Relaxed structures from a DFT study of the gas-phase ligand exchange MoO2Br2 + In(CH3)3 → MoO2(CH3)Br + In(CH3)2Br

They can include metastable forms and fragments. Learned potentials proposed many of the starting structures.

The products' complex (2 Br, 3 C, 9 H, 1 In, 1 Mo and 2 O atoms, singlet), relaxed in ωB97X-D3(BJ):
18
pbc="F F F"
Mo 0.283 0.204 1.928
Br 1.412 1.345 -0.415
Br 2.603 -0.416 2.275
O -0.269 -0.145 3.451
O -0.605 -0.802 0.865
In 0.053 -0.724 -1.318
C -0.527 2.151 1.946
H -1.348 2.221 2.672
H -0.841 2.483 0.95
H 0.317 2.782 2.279
C 1.453 -2.31 -1.362
H 2.026 -2.29 -0.423
H 2.152 -2.18 -2.201
H 0.955 -3.285 -1.461
C -1.685 0.12 -2.186
H -2.133 0.813 -1.459
H -2.423 -0.651 -2.45
H -1.421 0.685 -3.092

The reactants' complex (2 Br, 3 C, 9 H, 1 In, 1 Mo and 2 O atoms, singlet), relaxed in ωB97X-D3(BJ):
18
pbc="F F F"
Mo 1.233 1.763 -1.655
Br 1.062 4.066 -2.212
Br 2.115 0.516 -3.471
O 2.219 1.601 -0.341
O -0.275 1.182 -1.229
In -0.489 -0.613 0.63
C -2.509 -1.222 0.195
H -3.22 -0.397 0.359
H -2.605 -1.565 -0.847
H -2.807 -2.056 0.851
C -0.079 0.826 2.179
H -0.113 0.342 3.169
H -0.834 1.628 2.179
H 0.918 1.276 2.062
C 1.13 -1.677 -0.337
H 1.217 -2.69 0.089
H 0.933 -1.798 -1.414
H 2.104 -1.181 -0.208
